Computed values

compound	space group	method	result
trigonal AuSbAs	P3m1	DFT-PBEsol	theoretical energy gap 0.00 eV
SrLiIn4Pd2	Immm	DFT-PBEsol	density of states within about 0.2 eV of the Fermi energy 0.406 states/eV per atom; arithmetic mean of the Voigt and Reuss shear moduli 19.85 GPa; VRH-averaged elastic modulus E 53.75 GPa; ν$_{H}$ 0.354; longitudinal wave velocity of the polycrystalline aggregate 3.455 km/s; polycrystalline transverse sound velocity 1.643 km/s